## tetragonal MgRhCu2 in P4/mmm, no. 123
r²SCAN results
heat of formation: -0.2 eV atom⁻¹

## orthorhombic Ir2CuZn4 in Cmmm, no. 65, using the Ir2AuZn4 cell parameters
HSE06 results
DOS near EF (about ±0.2 eV): 0.246 states/eV per atom

## tetragonal InGa2P3 in I-4m2, no. 119, (001) in-plane biaxial strain of +1.5%
PBEsol results
strain-induced change in total energy: 3.229 meV/atom
mean in-plane stress (negative in compression): 1.697 GPa

## Ba2Se2S in P-1
r²SCAN results
orientationally averaged effective hole mass (harmonic average): 1.196 m_0
GH: 15.26 GPa
E_VRH: 40.43 GPa
highest Γ-point phonon frequency of the simulation cell: 247.7 1/cm
Poisson's ratio (Hill): 0.324
longitudinal wave velocity of the polycrystalline aggregate: 3.552 km/s